DFT results

compound	space group	case	functional	remark	result
PdSi	Pnma, no. 62	freestanding 0.86 nm (010) film, 5-layer slab at 300 K, current in the [001] direction	r2SCAN	not checked against measurements	Sharvin conductance per unit width 4.02 G₀/nm; ballistic conductance per unit cross-sectional area 0.362 ×10¹⁵ S/m²; ballistic conductance per unit area normalised by its bulk value 0.791; conductivity ratio σ/σ_bulk assuming equal, constant relaxation times 0.409
NbP	I4₁md, no. 109	freestanding 0.66 nm (112) film, [1-10] transport at 300 K, asymmetrically terminated film of 6 atomic planes, Nb-terminated top side decorated with ordered F adatoms at an areal density of 3.4 nm⁻²	r2SCAN	not checked against measurements; magnetic here, unlike the bulk, perhaps spuriously; functionals differ widely on its moments; another spin state competes	ballistic Landauer conductance per unit width at μ − EF = -0.2 eV 1.60 G₀/nm; ballistic Landauer conductance per unit width at μ − EF = -0.1 eV 1.92 G₀/nm; ballistic Landauer conductance per unit width at μ − EF = +0.1 eV 2.55 G₀/nm; ballistic Landauer conductance per unit width at μ − EF = +0.2 eV 2.69 G₀/nm
Al₃Hf	I4/mmm, no. 139	freestanding 1.88 nm (112) film, D0₂₂ (tI8) phase, 8-atomic-layer film, temperature 300 K, current flowing along [1-10]	PBEsol on rescaled r2SCAN geometries	not checked against measurements	Sharvin conductance per unit width 7.35 G₀/nm; ballistic conductance per unit cross-sectional area 0.304 ×10¹⁵ S/m²; ballistic conductance per unit area normalised by its bulk value 0.656; conductivity ratio σ/σ_bulk assuming equal, constant relaxation times 0.393
MoSi2	I4/mmm	free-standing 1.19 nm thick (101) film, 12 atomic layers, both faces Si-terminated and cut 0.99 Å above the next Mo layer, with 7.4 H atoms/nm² adsorbed in an ordered layer on the top face, 300 K, current along [010]	PBEsol on rescaled r2SCAN geometries	not checked against measurements	ballistic Landauer conductance per unit width at μ − EF = -0.2 eV 6.49 G₀/nm; ballistic Landauer conductance per unit width at μ − EF = -0.1 eV 5.88 G₀/nm; ballistic Landauer conductance per unit width at μ − EF = +0.1 eV 4.61 G₀/nm; ballistic Landauer conductance per unit width at μ − EF = +0.2 eV 4.39 G₀/nm
Al₃Sc	Pm-3m, no. 221	freestanding 1.3 nm (110) film, 9 atomic layers thick, Al-terminated top and bottom, top side covered with 4.2 ordered N adatoms per nm², current in the [1-10] direction at 300 K	PBEsol on rescaled r2SCAN geometries	not checked against measurements	Sharvin conductance per unit width 5.21 G₀/nm; ballistic conductance per unit cross-sectional area 0.311 ×10¹⁵ S/m²; ballistic conductance per unit area normalised by its bulk value 0.540; conductivity ratio σ/σ_bulk assuming equal, constant relaxation times 0.248; ballistic conductance ratio G/G_clean (same crystallographic direction) 0.716
Re	P6₃/mmc, no. 194	freestanding 1.12 nm (0001) film, 5-layer slab at 300 K, current in the [11-20] direction	r2SCAN	not checked against measurements	ballistic Landauer conductance per unit width at μ − EF = -0.2 eV 16.6 G₀/nm; ballistic Landauer conductance per unit width at μ − EF = -0.1 eV 17.6 G₀/nm; ballistic Landauer conductance per unit width at μ − EF = +0.1 eV 18.2 G₀/nm; ballistic Landauer conductance per unit width at μ − EF = +0.2 eV 18.2 G₀/nm
Al₂Pt	Fm-3m, no. 225	freestanding 0.79 nm (100) film, 5 atomic layers, Al-terminated on both sides, T = 300 K, transport along [011]	r2SCAN	not checked against measurements	Sharvin conductance per unit width 7.41 G₀/nm; ballistic conductance per unit cross-sectional area 0.730 ×10¹⁵ S/m²; ballistic conductance per unit area normalised by its bulk value 0.820; conductivity ratio σ/σ_bulk assuming equal, constant relaxation times 0.768
Al₃Ru₂	I4/mmm, no. 139	freestanding 0.22 nm (110) film, 1-atomic-layer slab, [1-1-1] transport direction, 300 K	PBEsol on rescaled r2SCAN geometries	not checked against measurements	Sharvin conductance per unit width 2.45 G₀/nm; ballistic conductance per unit cross-sectional area 0.872 ×10¹⁵ S/m²; ballistic conductance per unit area normalised by its bulk value 2.63; conductivity ratio σ/σ_bulk assuming equal, constant relaxation times 2.49; relative contribution of the higher-conductance spin channel to the ballistic conductance 50 %